First-principles data

Task: estimate the r2SCAN+rVV10//rev-vdW-DF2 result for the reaction Al(acac)Cl* → Al(acac)* + Cl* on Al/Cu-terminated θ-CuAl2(101) (acac: acetylacetonate) (remark: this method puts whole depositions too far uphill).
Answer: reaction energy with each species adsorbed separately 0.52 eV

Task: estimate the rev-vdW-DF2 result for the reaction CH3OH* → CH3O* + H* on Ir(111) precovered with 2.5 Me-amd per nm² (1.61 nm² cell, Me-amd: N,N'-dimethylacetamidinate) (remark: not checked against measurements).
Answer: reaction energy with each species adsorbed separately 0.12 eV

Task: estimate the RPBE//rev-vdW-DF2 result for the reaction Al(acac)(CH3)* → Al(acac)* + CH3* on Al-terminated Ni2Al3(10-11) (acac: acetylacetonate) (remark: this method puts whole depositions too far uphill).
Answer: reaction energy with each species adsorbed separately 0.49 eV

Q: What does optB88-vdW//rev-vdW-DF2 give for the reaction AlH(CH3)2* → AlH(CH3)* + CH3* on Al/Rh-terminated RhAl(110) precovered with 3.0 PF3 per nm² (1.01 nm² cell) (remark: this method puts whole depositions too far uphill; a bond is so stretched that an adsorbate may be little more than its pieces)?
A: The reaction energy with each species adsorbed separately is -0.28 eV.

Q: What does r2SCAN+rVV10//rev-vdW-DF2 give for the reaction TiCp2* + H* → Ti(Cp)* + CpH* on Si-terminated C49-TiSi2(021) (axes a < c < b) (remark: this method puts whole depositions too far uphill; the surface itself rearranges)?
A: The reaction energy with each species adsorbed separately is -0.68 eV.

Q: What does r2SCAN+rVV10 give for the etch step (*NH)(*O)SiF2 + HCl(g) → (*NH)SiClF2 + *OH (HCl breaking the Si-O back bond; once the site has reacted with 1 HF) on amorphous Si2N2O with 1.7 NH2, 3.4 OH and 3.4 NH per nm² (at the Si that starts bonded to F at 1.58, F at 1.60, O at 1.62 and N at 1.68 Å, whose 1.62 Å bond breaks, 1.18 nm² cell) (remark: not checked against measurements; one patch of a glass that a learned potential made; one site of one small amorphous model; the surface is metastable, as it has a lower form)?
A: The reaction energy from separated reactants to product at the most favorable site found is -0.23 eV.

Q: What does r2SCAN+rVV10 give for the reaction Hf-O + H2 → Hf-H + H-O of one molecule with one Hf-O bond in HfAl2O5 (amorphous) (at one representative 2 Å Hf–O bond, attacked Hf coordinated by 7 O, leaving O by 1 Al and 2 Hf at 103° and 121° to that bond) (remark: this method missed its lab check on reaction energies; a learned potential made the glass; the search is unsure in glasses with a metal; the attacked bond doesn't fully break)?
A: The energy of reaction from the separated gas molecule and glass, negative when energetically favored is 1.63 eV.

Task: estimate the r2SCAN+rVV10//rev-vdW-DF2 result for the reaction HCHO* → CH2* + O* on Mo(110) precovered with 1.8 CH2CHCHCH2 per nm² (1.12 nm² cell) (remark: not checked against measurements; the layer has a lower arrangement that the search missed).
Answer: reaction energy with each species adsorbed separately -1.78 eV

Q: What does PBE0-D3(BJ) on r2SCAN+rVV10 geometries give for the reaction Si-C + H2 → Si-H + H-C of one molecule with one Si-C bond in hydrogenated amorphous silicon carbonitride (SiCN:H) with 21% H (modelled as Si46N32C26H28) (at one 2.03 Å bond picked for a low transition state, with the attacked Si bonded to 2 N and 2 C, and the leaving C to 4 Si at angles of 112°, 121° and 131° to the bond) (remark: the same calculation in r2SCAN+rVV10 missed its lab check on reaction energies; the glass is a bond-switching model; this glass's gap and easiest reactions may be those of defects)?
A: The energy of reaction from the separated gas molecule and glass, negative when energetically favored is -0.72 eV.

Task: estimate the RPBE//rev-vdW-DF2 result for the reaction SiH2Br2* → SiHBr2* + H* on Sc/Si-terminated ScSi(010) (axes c < a < b) (remark: not checked against measurements; an adsorbate has partly split).
Answer: reaction energy with each species adsorbed separately 0.46 eV

Q: What does RPBE//r2SCAN+rVV10 give for the etch step *RuF + *F → RuF2(g) (the Ru is an adatom, and takes F from the terrace) on RuAl(110) bearing 1.0 F per nm² on the terrace (1.00 nm² surface cell) (remark: not checked against measurements; its electronic state is in doubt; r2SCAN+rVV10's magnetism here may be an artefact)?
A: The ΔE_rxn with the product adsorbed in its lowest-energy form found is 0.14 eV.

Q: What does rev-vdW-DF2 give for the reaction (MeCp)* → cyclo[C(CH2)CHCHCHCH]* + H* on Si-terminated ZrSi2(021) (axes c < a < b) (remark: not checked against measurements)?
A: The reaction energy with each species adsorbed separately is -0.42 eV.

Task: estimate the RPBE//rev-vdW-DF2 result for CH3OH(ads) → CH3O(ads) + H(ads) on Ru(0001) with 1.3 nm⁻² of preadsorbed 2,3-dimethylbutadiene (1.59 nm² cell, dmbd: 2,3-dimethylbutadiene) (remark: not checked against measurements).
Answer: reaction energy with each species adsorbed separately -0.52 eV

Q: What does optB88-vdW//rev-vdW-DF2 give for the splitting of surface-bound Si3H8 into adsorbed SiH3SiH2SiH2 and one hydrogen adatom on the silicon-terminated (110) face of Mo3Si precovered with 14.8 fluorine atoms per square nanometer (surface cell area 1.35 nm²) (remark: not checked against measurements; the surface itself rearranges; the layer rearranges into a lower form than its reference; it may split as it lands; the layer has a lower arrangement that the search missed; may include a further rebuilding of the surface)?
A: The reaction energy with each species adsorbed separately is -0.14 eV.

Q: What does optB88-vdW//rev-vdW-DF2 give for SiH2I2* → SiH2I* + I* on the Si-terminated CoSi2(111) surface with 0.7 iPr-DAD/nm² preadsorbed (1.49 nm² cell, iPr-dad: 1,4-diisopropyl-1,4-diazabutadiene) (remark: not checked against measurements)?
A: The reaction energy with each species adsorbed separately is -1.29 eV.

Task: estimate the rev-vdW-DF2 result for the reaction Al(N(CH3)2)2(Cp)* → Al(N(CH3)2)2* + (Cp)* on Al-terminated D023-ZrAl3(110) (remark: this method puts whole depositions too far uphill).
Answer: reaction energy with each species adsorbed separately -0.18 eV

Q: What does RPBE//rev-vdW-DF2 give for CH3CH(a) → CH3(a) + CH(a), Ti5Si3(0001), Si/Ti termination (remark: not checked against measurements; the program warned about an electronic state)?
A: The reaction energy with each species adsorbed separately is -0.72 eV.

Task: estimate the optB88-vdW//rev-vdW-DF2 result for the reaction HI* + O* → OH* + I* on Mo/Si-terminated tetragonal MoSi2(110) (remark: not checked against measurements).
Answer: reaction energy with each species adsorbed separately -0.82 eV

Task: estimate the ωB97M-V//r2SCAN+rVV10 result for the ligand transfer F* + Al(CH3)3 → CH3* + AlF(CH3)2, which hands CH3 to a top Hf atom (originally bonded to 6 F; already with 2 CH3 in place of as many F) on (100) HfF4 (1.52 nm² surface cell) (remark: not checked against measurements; the ligand ends on another atom; the product has a lower form).
Answer: net reaction energy including product desorption, relative to the separated reactants 1.36 eV

Task: estimate the r2SCAN+rVV10//rev-vdW-DF2 result for the reaction SiH2I2* → SiH2I* + I* on Co/Si-terminated CoSi(100) precovered with 13.7 Si per nm² (1.17 nm² cell) (remark: not checked against measurements; the slab's lower magnetic state isn't used).
Answer: reaction energy with each species adsorbed separately -1.24 eV

Task: estimate the r2SCAN+rVV10//rev-vdW-DF2 result for the reaction Ni(dmap)* + H* → Ni* + Hdmap* on Ni/Si-terminated NiSi(010) (axes b < a < c) (Hdmap: 1-dimethylamino-2-propanol, dmap: 1-dimethylamino-2-propoxide) (remark: this method puts whole depositions too far uphill).
Answer: reaction energy with each species adsorbed separately 1.71 eV

Task: estimate the rev-vdW-DF2 on r2SCAN+rVV10 geometries result for the reaction Si-O + HF → Si-F + H-O of one molecule with one Si-O bond in amorphous CaMgSi2O6 (at one 1.91 Å bond picked for a low product, with the attacked Si bonded to 5 O, and the leaving O to 2 Si and 1 Mg at angles of 93° and 138° to the bond) (remark: the same calculation in r2SCAN+rVV10 missed its lab check on reaction energies; a learned potential made the glass; other bonds change too; the search is unsure in glasses with a metal; the molecule splits at another bond first).
Answer: energy of reaction from the separated gas molecule and glass, negative when energetically favored -1.16 eV

Q: What does RPBE//rev-vdW-DF2 give for the reaction Si3H8* → SiH3SiHSiH3* + H* on Si-terminated MnP-type RhSi(011) (axes b < a < c) precovered with 4.4 PF3 per nm² (surface cell area 1.58 nm²) (remark: not checked against measurements; it may split as it lands; an adsorbed state may be short-lived)?
A: The reaction energy with each species adsorbed separately is 1.47 eV.

Task: estimate the r2SCAN+rVV10//rev-vdW-DF2 result for the reaction Al(CH3CH(CH2)CH3)(Cp)* → Al(CH3CH(CH2)CH3)* + (Cp)* on Al/Cu-terminated η2-CuAl(001) (axes b < c < a) (remark: this method puts whole depositions too far uphill).
Answer: reaction energy with each species adsorbed separately -0.21 eV

Task: estimate the RPBE//rev-vdW-DF2 result for the elementary step *H2O2 → *OOH + *H on Rh(111) in the presence of 1.9 adsorbed MeCp per nm² (surface cell area 1.57 nm²) (remark: not checked against measurements; an adsorbed state may be short-lived).
Answer: reaction energy with each species adsorbed separately -0.09 eV

Task: estimate the rev-vdW-DF2//r2SCAN+rVV10 result for the ligand transfer F* + HI → I* + HF, which hands I to a top La atom (originally bonded to 9 F) on (0001) LaF3 (1.33 nm² surface cell) (remark: not checked against measurements; other bonds change too).
Answer: reaction energy from the deepest bound state found to the separated products 0.57 eV

Task: estimate the RPBE//rev-vdW-DF2 result for the splitting of surface-bound C2H2 into 2 surface-bound CH fragments on aluminum-terminated NiAl(100) (remark: not checked against measurements).
Answer: reaction energy with each species adsorbed separately -0.23 eV

Task: estimate the HSE06-D3(BJ)//r2SCAN+rVV10 result for the etch step (*N)2SiF2 + CH3F(g) → (*N)SiF3 + *N(CH3) (CH3F breaking the Si-N back bond; once the site has reacted with 1 HF; the site also has a dative bond to *NH2) on F/NH-terminated β-Si3N4(0001) (6.0 F/nm², 6.0 NH/nm²) (1.50 nm² surface cell) (remark: not checked against measurements; other bonds change too).
Answer: reaction energy from separated reactants to product at the most favorable site found -0.06 eV

Task: estimate the r2SCAN on r2SCAN+rVV10 geometries result for the reaction In-O + HCl → In-Cl + H-O of one molecule with one In-O bond in In2O3 (amorphous) (site: one bond selected for low TS energy, length: 2.21 Å, attacked In neighbours: 5 O, leaving O neighbours: 4 In, angles to the bond at O: 91°, 97°, 155°) (remark: the same calculation in r2SCAN+rVV10 missed its lab check on reaction energies; a learned potential made the glass; other bonds change too; the search is unsure in glasses with a metal; the molecule falls apart with no barrier; includes a lasting rearrangement of the glass).
Answer: energy of reaction from the separated gas molecule and glass, negative when energetically favored 0.23 eV

Task: estimate the RPBE//r2SCAN+rVV10 result for the reaction O-AlEt2* + N2H4 → O-AlEt(NHNH2)* + C2H6 (co-reactant's ligand exchange; following O-H* + AlEt3 → O-AlEt2* + C2H6; the grafted Al is bonded to one O and one OH of the surface) on α-cristobalite SiO2(101) with a single-silanol density of 4.9 nm⁻² (1.63 nm² supercell) (remark: not checked against measurements).
Answer: energy of the separated products relative to the separated reactants -0.80 eV, final-state energy with the by-product desorbed, referenced to the isolated reactants (best site found) -1.25 eV, energy of the adsorbed products relative to the separated reactants, prior to desorption -0.46 eV and energy change on desorption of the product molecule (adsorbed → gas) -0.33 eV

Task: estimate the RPBE//rev-vdW-DF2 result for the step from cyclo[C(O)CH2CH2CCHCH2CH2CH]* and O* (initial state) to cyclo[C(O)CCH2CH2CHCCH2CH2]* and OH* (final state) on the Pt(111) facet (remark: not checked against measurements).
Answer: reaction energy with each species adsorbed separately -0.02 eV

Q: What does HSE06-D3(BJ)//r2SCAN+rVV10 give for the ligand transfer F* + SiFCl3 → Cl* + SiF2Cl2, which hands Cl to a top Zr atom (originally bonded to 6 F) on β-ZrF4(100) (1.54 nm² cell) (remark: not checked against measurements; the product has a lower form)?
A: The net reaction energy including product desorption, relative to the separated reactants is 0.06 eV and the energy of the desorbed gaseous product relative to its adsorbed state is 0.63 eV.